Simulation summary

Crystal & System & Theory & Remark & Result \\
\hline
amorphous Ga-Zn-O with Ga:Zn = 2:1 & Ga atom (bonded to 4 O at 1.86 to 1.98 Å), defect-free, quenched sample 4 & LAK on r2SCAN geometries & such values missed their lab check; a learned potential made the glass; the sign means little, as η is near 1 & quadrupole coupling C_Q of ⁷¹Ga -19.6 MHz \\
amorphous In-Ga oxide (In:Ga = 1:5) & Ga atom (bonded to 5 O; 2.70 Å from the defect) at interstitial H (charge +1; as a hydroxyl; nearest metals Ga at 2.3 Å, Ga at 2.5 Å, Ga at 2.5 Å, Ga at 2.7 Å and Ga at 3.2 Å) & DFT (r2SCAN) & such values missed their lab check; a learned potential made the glass & quadrupole coupling C_Q of ⁷¹Ga -14.1 MHz; field-gradient asymmetry η 0.49 \\
amorphous Ga-Zn-O with Ga:Zn = 5:1 & Ga atom (bonded to 4 O; 3.08 Å from the defect) at an O vacancy with one H 2.4 Å away (charge -1; as H on metal; the missing O was bonded to 3 Ga; the metals nearest to the vacant site are Ga at 1.5 Å, Ga at 1.7 Å, Ga at 2.1 Å, Ga at 3.1 Å and Zn at 3.4 Å) & HSE06 on r2SCAN geometries & such values missed their lab check; a learned potential made the glass; metals trap two of the electrons & quadrupole coupling C_Q of ⁷¹Ga 12.4 MHz \\
amorphous Ga-Zn oxide (Ga:Zn = 1:1) & Ga atom (bonded to 4 O; to 5 O without the defect; 1.97 Å from the defect) at an O vacancy (charge +2; the missing O was bonded to 2 Ga and 1 Zn; nearest metals Ga at 1.6 Å, Ga at 2.0 Å, Zn at 2.0 Å, Zn at 3.0 Å and Zn at 3.4 Å) & LAK on r2SCAN geometries & such values missed their lab check; a learned potential made the glass; includes a lasting rearrangement of the glass & quadrupole coupling C_Q of ⁷¹Ga -13.0 MHz \\